DFT results

Rb2Tl2ZnF6 (C2/m)
functional: r²SCAN shifted to the HSE06 gap
n(0): 1.63
high-frequency dielectric constant: 2.67
real part of the complex refractive index at 589 nm: 1.66
optical birefringence (λ → ∞): 0.014
optical birefringence at 589 nm: 0.018
constringence: 32

tetragonal Sr₃Sn₂ (#96)
functional: r2SCAN meta-GGA
stiffness coefficient c11: 54.3 GPa
stiffness coefficient c12: 19.6 GPa
stiffness coefficient c13: 18.8 GPa
stiffness coefficient c33: 66.5 GPa
stiffness coefficient c44: 24.4 GPa
stiffness coefficient c66: 9.4 GPa

tetragonal CaZrIr (#129)
functional: r2SCAN meta-GGA
number of electrons in occupied 4d states per Zr atom: 3.2
band center ε_4d − EF of occupied Zr states: -2.54 eV
number of electrons in occupied 5d states per Ir atom: 8.2
band center ε_5d − EF of occupied Ir states: -2.88 eV

GdYScSbO7 (Imma)
functional: r²SCAN shifted to the HSE06 gap
n(0): 1.96
high-frequency dielectric constant: 3.85
real part of the complex refractive index at 589 nm: 2.00
optical birefringence (λ → ∞): 0.013
optical birefringence at 589 nm: 0.015
constringence: 43

TiWMn2 (P4/mmm)
functional: r2SCAN meta-GGA
closest W–Mn contact distance: 2.56 Å
closest Ti–Mn contact distance: 2.59 Å

rhombohedral ZnSn₂Bi (#160)
functional: r²SCAN+rVV10
volume-specific absorption cross-section σ_abs/V of a small sphere in H₂O (400–700 nm): 8.5 μm²/μm³
volume-specific absorption cross-section σ_abs/V of a small sphere in H₂O (700–1350 nm): 2.2 μm²/μm³

tetragonal ZnGaAlSe₄ (#82)
functional: r2SCAN meta-GGA
bandgap pressure coefficient αP: 77.9 meV/GPa
calculated slope of Eg versus the natural logarithm of volume: -3.45 eV
calculated dE_g^dir/d ln V: -3.45 eV
B: 44.3 GPa

orthorhombic Au₄Al (#65)
functional: r2SCAN meta-GGA
reflectivity at 450 nm: 67 %
reflectivity at 550 nm: 79 %
reflectivity at 633 nm: 79 %
reflectivity at 650 nm: 80 %